Crystal  Space group  Functional  Remark  ΔHf [eV per atom]
BaLuCu2Ge2  P-3m1  GGA-PBEsol  -  -0.57
VNb2Mn3  P4/mmm  MS-PBEl  -  -0.18
TaCr2Mn  F-43m  r²SCAN  doubtful: a missing or small moment may come from starting with too little spin, or none  0.23
GaNbO4  I-4  r²SCAN  -  -2.44
La4As3Sb  Cmmm  HSE  doubtful: it includes the strain energy of another functional's geometry  -1.73
In4Ni4BiSb3  P-43m  revTPSS  doubtful: it includes the strain energy of another functional's geometry  -0.12
ZnGa3Ge4  Imm2  PET-OMAD-S (machine-learned potential)  doubtful: it relaxed to a cell whose proportions differ from the given one's by over 8%  0.14
ScSbSe3  P2_1/m  HSE06+D3(BJ)  -  -1.12